Computed values

Formula & Space group & System & Method & Remark & Result \\
\hline
bare (110)-oriented rutile GeO$_2$ surface & - & etch step SOCl2(g) → Cl (on 1 Ge) + SOCl (on 1 Ge and 1 O) (SOCl2 breaking its S-Cl bond), lateral cell size: 1.07 nm² & r2SCAN+rVV10 & sensitive to the slab's thickness; charges from the smooth valence density & total Bader charge of the atoms that came from the gas (at the transition state) 0.03 e; total Bader charge of the atoms that came from the gas (with the products adsorbed) 0.14 e \\
HfSiO4 & I41/amd & Bi on Hf's site, charge +1, atom: Bi with 8 O at 2.14 to 2.28 Å, part of the defect & r2SCAN ΔSCF & such values missed their lab check, which had only other elements; the frozen core may make Bi's shifts too large & initial-state part of the Bi 4f shift (relative to Bi on Hf's site at charge -1) 2.76 eV \\
reaction Hf(N(CH3)2)3(NH3)* → Hf(N(CH3)2)3(NH2)* + H* on Hf/N-terminated HfN(100) & - & - & harmonic transition-state theory on rev-vdW-DF2 & this method missed its lab check on barriers; the barrier may be too low, as DFT didn't follow the whole path & log10 of the forward rate constant in s⁻¹ (200 °C) 9.6; log10 of the forward rate constant in s⁻¹ (300 °C) 10.0; log10 of the forward rate constant in s⁻¹ (400 °C) 10.3; log10 of the backward rate constant in s⁻¹ (300 °C, per site at unit coverages) -6.7 \\
the aqueous cleavage of the Si-O bond of Si(OSiH3)(OH)F-OSiH3 (a cluster model of SiO2) by two HF & - & 3 further explicit waters, etchant at 1 mol/L, its parts already together, associative path & r2SCAN-D4/SMD//B3LYP-D4 & this method missed its lab check & Gibbs energy of the reactant complex relative to the separated reactants (25 °C) 21.4 kJ/mol; Gibbs energy of the first transition state relative to the separated reactants (Si-F forms, 25 °C) 43.8 kJ/mol; Gibbs energy of the first intermediate relative to the separated reactants (adduct, 25 °C) 21.8 kJ/mol; Gibbs energy of the second transition state relative to the separated reactants (3 H transfers, 25 °C) 30.7 kJ/mol; Gibbs energy of the second intermediate relative to the separated reactants (adduct, 25 °C) 32.4 kJ/mol; Gibbs energy of the third transition state relative to the separated reactants (Si-O breaks, 25 °C) 43.3 kJ/mol \\